Computed values

Q: What does DD-PBE0 on HSE06 geometries give for the H(i)–Va(Al) complex in theta-Al2O3 (charge -1, spin 1/2, on the Al site with 4 O at a mean 1.77 Å, about Cs symmetry, nucleus: O with 2 Al at 1.89 to 1.90 Å, with the most spin)?
A: The ¹⁷O isotropic hyperfine coupling constant is -54.8 MHz, the axial component of the ¹⁷O hyperfine tensor, (A∥ − A_iso)/2 is -135 MHz, the eQV_zz/h at the ¹⁷O nucleus is -15.7 MHz and the atomic spin population (Voronoi partitioning) is 0.918 electrons.

Q: What does HSE give for the In(Hf)–F(O) complex in monoclinic HfO2 (charge -1, spin 1/2, on the O site with 3 Hf at a mean 2.08 Å, about C1 symmetry, nucleus: O with 2 Hf at 1.97 to 2.06 Å and 1 In at 2.16 Å, 2.16 Å from the atom with the most spin) (remark: this charge is never the stable one)?
A: The ¹⁷O isotropic hyperfine coupling constant is -84.4 MHz, the axial component of the ¹⁷O hyperfine tensor, (A∥ − A_iso)/2 is -6.15 MHz, the eQV_zz/h at the ¹⁷O nucleus is -1.50 MHz, the asymmetry of the EFG tensor is 0.65, the atomic spin population (Voronoi partitioning) is 0.053 electrons and the spin-up minus spin-down s occupation in the atom's PAW sphere is 0.009 electrons.

Task: estimate the HSE result for the Ti(Hf)–Al(Hf) complex in HfZrO4 (space group No. 7) (polar orthorhombic phase, Hf and Zr in alternate (001) planes, charge -2, spin 1/2, about C1 symmetry, nucleus: O with 2 Zr at 2.09 to 2.22 Å, 1 Al at 2.10 Å and 1 Ti at 2.12 Å, 2.12 Å from the atom with the most spin).
Answer: ¹⁷O isotropic hyperfine coupling constant 2.42 MHz, axial component of the ¹⁷O hyperfine tensor, (A∥ − A_iso)/2 -2.10 MHz, atomic spin population (Voronoi partitioning) 0.016 electrons and site-projected net spin of p character (PAW sphere) 0.002 electrons

Q: What does DD-PBE0 on HSE06 geometries give for the Mg(Ga)–C(O) complex in β-Ga2O3 (charge 0, spin 1/2, on the O site with 3 Ga at a mean 1.91 Å and the Ga site with 6 O at a mean 2.00 Å, about C1 symmetry, nucleus: O with 3 Ga at 1.84 to 1.91 Å, 2.94 Å from the atom with the most spin)?
A: The ¹⁷O isotropic hyperfine coupling constant is -20.9 MHz, the axial component of the ¹⁷O hyperfine tensor, (A∥ − A_iso)/2 is -4.26 MHz, the eQV_zz/h at the ¹⁷O nucleus is 6.50 MHz and the atomic spin population (Voronoi partitioning) is 0.026 electrons.

Q: What does r2SCAN on HSE06 geometries give for Co on Ti's site in rutile TiO2 (space group P42/mnm) (charge +2, spin 3/2, about Cs symmetry, nucleus: O with 1 Co at 1.83 Å and 2 Ti at 2.17 to 2.20 Å, with the most spin, mean of 2 alike) (remark: a lower, rearranged state exists; in a test radical the isotropic part was over 25% off the all-electron value)?
A: The ¹⁷O isotropic hyperfine coupling constant is -26.7 MHz and the axial component of the ¹⁷O hyperfine tensor, (A∥ − A_iso)/2 is -33.0 MHz.

Task: estimate the PBEsol on HSE06 geometries result for the Sn(Y) defect in bixbyite Y2O3 (charge -2, spin 1/2, on the Y site with 6 O at a mean 2.28 Å, about C3 symmetry, nucleus: O with 4 Y at 2.25 to 2.29 Å, 3.83 Å from the atom with the most spin, mean of 3 alike) (remark: this charge is never the stable one).
Answer: ¹⁷O isotropic hyperfine coupling constant -9.22 MHz, axial component of the ¹⁷O hyperfine tensor, (A∥ − A_iso)/2 -2.50 MHz, eQV_zz/h at the ¹⁷O nucleus -0.81 MHz and atomic spin population (Voronoi partitioning) 0.045 electrons

Task: estimate the PBEsol on HSE06 geometries result for the Fe(Ge) defect in rutile GeO2 (space group No. 136) (charge +1, spin 3/2, about D2h symmetry, nucleus: O with 3 Ge at 1.87 to 1.90 Å, 3.44 Å from the atom with the most spin, mean of 4 alike) (remark: not a gapped ground state in this method).
Answer: ¹⁷O isotropic hyperfine coupling constant -1.73 MHz, axial component of the ¹⁷O hyperfine tensor, (A∥ − A_iso)/2 -0.40 MHz, eQV_zz/h at the ¹⁷O nucleus 7.69 MHz and atomic spin population (Voronoi partitioning) 0.016 electrons

Q: What does DD-PBE0 on HSE06 geometries give for the Na(Sr)–Na(Sr) complex in tetragonal SrTiO3 (space group No. 140) (charge -1, spin 1/2, about C1 symmetry, nucleus: O with 2 Ti at 2.07 Å and 2 Sr at 2.75 to 2.79 Å, with the most spin) (remark: this charge is never the stable one; some of the distortion may be the host's own)?
A: The ¹⁷O isotropic hyperfine coupling constant is -34.0 MHz, the axial component of the ¹⁷O hyperfine tensor, (A∥ − A_iso)/2 is -102 MHz, the eQV_zz/h at the ¹⁷O nucleus is -11.8 MHz and the atomic spin population (Voronoi partitioning) is 0.682 electrons.

Task: estimate the PBEsol on HSE06 geometries result for the N(O)–B(Si) complex in Si2N2O (space group No. 36) (charge -1, spin 1/2, about C1 symmetry, nucleus: O with 2 Si at 1.61 to 1.63 Å, 5.01 Å from the atom with the most spin).
Answer: ¹⁷O isotropic hyperfine coupling constant -4.39 MHz, axial component of the ¹⁷O hyperfine tensor, (A∥ − A_iso)/2 -0.66 MHz, eQV_zz/h at the ¹⁷O nucleus -5.05 MHz and atomic spin population (Voronoi partitioning) 0.004 electrons

Task: estimate the PBEsol on HSE06 geometries result for a vacancy of O next to a vacancy of Si in ZrSiO4 (space group I41/amd) (charge -1, spin 1/2, about C1 symmetry, nucleus: O with 2 Zr at 2.07 to 2.15 Å and 1 O at 2.23 Å, with the most spin) (remark: this charge is never the stable one).
Answer: ¹⁷O isotropic hyperfine coupling constant -39.8 MHz, axial component of the ¹⁷O hyperfine tensor, (A∥ − A_iso)/2 -112 MHz, eQV_zz/h at the ¹⁷O nucleus -12.3 MHz and atomic spin population (Voronoi partitioning) 0.762 electrons

Q: What does PBEsol on HSE06 geometries give for the Ni(Zr) defect in monoclinic ZrO2 (charge -2, spin 1, about C1 symmetry, nucleus: O with 3 Zr at 2.11 to 2.21 Å and 1 Ni at 2.21 Å, 2.21 Å from the atom with the most spin)?
A: The ¹⁷O isotropic hyperfine coupling constant is -17.3 MHz, the axial component of the ¹⁷O hyperfine tensor, (A∥ − A_iso)/2 is -4.00 MHz, the eQV_zz/h at the ¹⁷O nucleus is -1.69 MHz and the atomic spin population (Voronoi partitioning) is 0.045 electrons.

Q: What does HSE give for the P(Si)–P(Si) complex in hafnon (HfSiO4) (charge +1, spin 1/2, about C1 symmetry, nucleus: O with 1 P at 1.68 Å and 2 Hf at 2.13 to 2.15 Å, 1.68 Å from the atom with the most spin) (remark: this charge is never the stable one)?
A: The ¹⁷O isotropic hyperfine coupling constant is -150 MHz, the axial component of the ¹⁷O hyperfine tensor, (A∥ − A_iso)/2 is -27.2 MHz, the eQV_zz/h at the ¹⁷O nucleus is -4.13 MHz, the asymmetry of the EFG tensor is 0.58, the atomic spin population (Voronoi partitioning) is 0.171 electrons and the spin-up minus spin-down s occupation in the atom's PAW sphere is 0.017 electrons.

Task: estimate the DD-PBE0 on HSE06 geometries result for the Va(O)–Al(La) complex in A-type La2O3 (charge -1, spin 1/2, on the O site with 4 La at a mean 2.39 Å, about Cs symmetry, nucleus: O with 4 La at 2.33 to 2.43 Å, 2.43 Å from the atom with the most spin, mean of 2 alike).
Answer: ¹⁷O isotropic hyperfine coupling constant -2.25 MHz, axial component of the ¹⁷O hyperfine tensor, (A∥ − A_iso)/2 -3.92 MHz, eQV_zz/h at the ¹⁷O nucleus 1.02 MHz and atomic spin population (Voronoi partitioning) 0.078 electrons

Task: estimate the DD-PBE0 on HSE06 geometries result for the Zr(Si)–B(Si) complex in α-quartz SiO2 (charge 0, spin 1/2, about C1 symmetry, nucleus: O with 1 B at 1.49 Å and 1 Si at 1.64 Å, 2.09 Å from the atom with the most spin).
Answer: ¹⁷O isotropic hyperfine coupling constant -43.9 MHz, axial component of the ¹⁷O hyperfine tensor, (A∥ − A_iso)/2 -60.6 MHz, eQV_zz/h at the ¹⁷O nucleus 7.57 MHz and atomic spin population (Voronoi partitioning) 0.349 electrons